Computed values

Formula & Theory & Remark & log10 of an upper bound on the high-pressure rate constant in s⁻¹ at 200 °C & log10 of an upper bound on the high-pressure rate constant in s⁻¹ at 300 °C & log10 of an upper bound on the high-pressure rate constant in s⁻¹ at 400 °C \\
\hline
gas-phase reaction MgCp(NEt2) → MgCp + NEt2 & a collision-limit estimate on ωB97M(2)//PBE0-D3(BJ) & not checked against measurements & -13.4 & -7.8 & -3.9 \\
gas-phase reaction SiH3Et → SiH2Et + H & a collision-limit estimate on CCSD(T)//PBE0-D3(BJ) & not checked against measurements & -25.9 & -18.4 & -13.1 \\